Calculated properties

RhGa6 (C2/c) by r²SCAN -> energy above competing phases 41 meV/atom, states at Fermi level 0.27 per eV per atom
Sn3Te2Se (Pnma) by r2SCAN+rVV10 -> energy above competing phases 19 meV/atom
chalcopyrite ZnSiSb₂ by r2SCAN+rVV10 (remark: with spin-orbit coupling) -> energy above competing phases 41 meV/atom
Sn₂Pt₂TeS (P2₁, #4) by r2SCAN+rVV10 (remark: with spin-orbit coupling) -> energy above competing phases 51 meV/atom
AlInAg₂Se₄ (I4̄, #82) by r²SCAN -> energy above competing phases 1 meV/atom
WNb₂La₂SrO₁₂ (C2/c, #15) by r²SCAN -> energy above competing phases 5 meV/atom, cohesive energy 6.83 eV/atom
HfO(SeO3) (Pnma) by r2SCAN+D4 -> energy above competing phases 14 meV/atom
GaAgGeSe₄ (I4̄, #82) by r2SCAN+rVV10 -> energy above competing phases 37 meV/atom, cohesive energy 3.41 eV/atom
Ta₇Cu₆LuO₂₂ (C2, #5) by r2SCAN+U -> energy above competing phases 68 meV/atom
Nb4C3O2 (R-3m) by r²SCAN -> energy above competing phases 83 meV/atom, states at Fermi level 0.32 per eV per atom
CsMg6Al5Te14 (P1) by r²SCAN -> energy above competing phases -5 meV/atom
Zr₃HfN₄ (Pm3̄m, #221) by r²SCAN (remark: with spin-orbit coupling) -> energy above competing phases 41 meV/atom
MnAgSe₂ (R3m, #160) by r²SCAN -> energy above competing phases 30 meV/atom, states at Fermi level 0.40 per eV per atom
SrCdZnSb2 (P3m1) by r²SCAN -> energy above competing phases 26 meV/atom
HfAl₆Sr₇O₁₈ (R3̄, #148) by r²SCAN -> energy above competing phases 57 meV/atom
CdCa₂Te₃ (P3̄m1, #164) by r²SCAN -> energy above competing phases 85 meV/atom
W₄Li₂O₈I₃Br₇ (P1̄, #2) by r2SCAN+rVV10 -> energy above competing phases 30 meV/atom
MoHg₂O₄ (P2/c, #13) by r2SCAN+rVV10 -> energy above competing phases 10 meV/atom
MoNiN₂ (P6₃/mmc, #194) by r²SCAN -> energy above competing phases 59 meV/atom, cohesive energy 5.24 eV/atom
ScWB4 (Pbam) by r²SCAN -> energy above competing phases 117 meV/atom
LuBiTeO6 (P212121) by r²SCAN -> energy above competing phases 31 meV/atom
W₂LiO₄IBr₄ (P1̄, #2) by r2SCAN+rVV10 -> energy above competing phases 28 meV/atom
Rb6In3As5 (Cmce) by r2SCAN+rVV10 -> energy above competing phases 23 meV/atom
Zn₃HgSb₈ (P2₁, #4) by r2SCAN+rVV10 -> energy above competing phases 37 meV/atom